compound & symmetry & case & observed & functional & remark & electron band mass [m0] \\
\hline
Bi2SiN2O2 & P-3m1, #164 & - & - & r2SCAN meta-GGA & - & 0.69 \\
C4H6Cl10Si4 & P-1, #2 & pressure: 2 GPa & - & HSE06+D3(BJ) & - & 1.65 \\
Fr2ZrH6 & P-3m1, #164 & - & - & r2SCAN meta-GGA & doubtful & 1.39 \\
C2H6Mg & P21/c, #14 & keeping the C2H6Zn lattice & - & SCAN+rVV10 & - & 0.54 \\
Ca2Pb3O8 & C2/m & - & - & GGA-PBEsol & - & 0.34 \\
SrAsH & R3m, #160 & (0001) biaxial strain, ε = +0.75% & - & HSE06 hybrid DFT & - & 0.37 \\
Pb3Hf2S7 & I4/mmm & - & - & r2SCAN meta-GGA & doubtful: the result may have an error that comes from the set-up or the analysis & 0.30 \\
monoclinic carbon tetrabromide & - & pressure: 8 GPa & - & rev-vdW-DF2 & - & 1.68 \\
CSe & Pnma, #62 & - & - & r2SCAN+D3(BJ) & - & 1.06 \\
NaMg3CdP3 & Pmm2, #25 & - & - & HSE06 hybrid DFT & - & 0.38 \\
Cs2Ca2H2Cl3F & Cmcm, #63 & - & - & r2SCAN+SOC & - & 0.60 \\
cesium hexabromotantalate(V) (CsTaBr6) & C2/m, #12 & - & - & mBEEF & doubtful & 1.71 \\
1T-HfSe2 & P-3m1 & +1.5% uniaxial strain along [1-100] & - & r2SCAN+D3(BJ) & doubtful & 0.48 \\
CaMg2BN3 & I4/mmm & - & - & DFT-LDA & - & 0.27 \\
C14H18Au2Cl4N2 & C2/m, #12 & (001) biaxial strain, ε = +0.75% & - & rVV10 & doubtful & 1.25 \\
ordered GeS0.25Se0.75 & Pm, #6 & -2% [010] uniaxial strain & - & rev-vdW-DF2 & - & 0.25 \\
Cd5Pb3S7Te & Cm, #8 & - & - & r2SCAN meta-GGA & - & 0.48 \\
BaSrLaTaO6 & Cm, #8 & - & - & vdW-DF-C09 & - & 0.83 \\
BaLuO6I & P312, #149 & - & - & WC & - & 0.59 \\
BaCaMnO4 & I4mm, #107 & +1.5% [001] uniaxial strain & - & r2SCAN meta-GGA & doubtful & 0.41 \\
BeMnSe2 & I-42d, #122 & - & - & TASK & doubtful & 1.14 \\
W2MoSe4Te2 & P3m1, #156 & (0001) biaxial strain, ε = +1.5% & - & TASK & - & 0.42 \\
15R-silicon carbide & - & -0.8% [1-100] uniaxial strain & unstrained SiC (15R, R3m): electron mass = 1 m_e & r2SCAN meta-GGA & - & 0.35 \\
C20H14S2 & P21/c & at 4 GPa & - & SCC-DFTB+LJ (tight binding) & doubtful & 4.35 \\
CdB2O4 & Cccm & - & - & r2SCAN-L & - & 0.51 \\
ordered Zr0.75Hf0.25O2 & Pmm2, #25 & shear strain of +1.5% between the [100] and [010] directions & - & r2SCAN meta-GGA & - & 0.86 \\
PbFCl-type bismuth oxide bromide & - & - & - & vdW-DF2 & - & 0.35 \\
aluminum niobate (AlNbO4) & Cmcm, #63 & - & - & GGA-PBEsol & doubtful: two programs disagree under PBEsol & 2.08 \\
CaLa2O4 & Fd-3m, #227 & - & - & r2SCAN-L & - & 0.93 \\
NaNbO3 & P4mm & - & - & DFT-LDA & doubtful & 0.40 \\
SrBa2Te3 & P-3m1, #164 & - & - & r2SCAN meta-GGA & - & 0.38 \\
anticotunnite lithium oxide & - & -1.5% [001] uniaxial strain & - & mBJ & doubtful: the differences between the cells may be largely numerical noise or rounding & 0.85 \\